DFT results

Within r2SCAN+rVV10, HgIF [#11] is found to have an average QTAIM charge of Hg of 0.90 e, an average QTAIM charge of I of -0.19 e and an average QTAIM charge of F of -0.71 e.